Formula	Symmetry	Theory	K0 [GPa]
In₆PAs₄Sb	#25	PBEsol	55
GaAlAsBi	P3m1	PBEsol	54
Ta₃PtN	#47	PBEsol	256
Mo₆PtRh	#200	PBEsol	288
GaAlSb₂	#25	PBEsol	53
AcInSe₂	#11	PBEsol	55
Sc3Ag2Zn	P4/mmm	MACE-MPA-0 (machine-learned potential)	68
ZnSnBi₂	#122	PBEsol	40